First-principles data

We ran r²SCAN on Bi_Zr in ZrO2 (zirconia) (space group Pca2_1) and found that its Bader charge of the Bi atom in charge state +1 is 2.64 e and its Bader charge of the Bi atom in charge state -1 is 2.04 e.
We ran rev-vdW-DF2 on the reaction MoBr4(g) + SiH4(g) → Mo(s) + SiBr4(g) + 2 H2(g) (remark: this method missed its lab check, putting depositions too far uphill) and found that its ZPE-uncorrected reaction energy (electronic energies only) is -2.17 eV, its ΔrG at 200 °C, pi = 1 bar for every gas is -2.50 eV, its ΔrG at 300 °C, pi = 1 bar for every gas is -2.56 eV and its ΔrG at 400 °C, pi = 1 bar for every gas is -2.62 eV.
We ran HSE06-D3(BJ)//r2SCAN+rVV10 on N,N-dimethylaniline adsorbed on amorphous SiO2 with 4.1×10¹⁴ OH/cm² (lateral cell area: 1.45 nm²) (remark: not checked against measurements; one patch of a glass that a learned potential made; the slab has a lower form) and found that its molecular adsorption energy (negative if bound) is -1.19 eV.
When the gas-phase ion-pair formation e⁻ + GaCpMe2 → GaCpMe⁺ + CH3⁻ + e⁻ is calculated with r2SCAN-D4//ωB97X-D3(BJ) (remark: not checked against measurements), the minimum energy thermochemically required for the reaction at 0 K is 8.50 eV.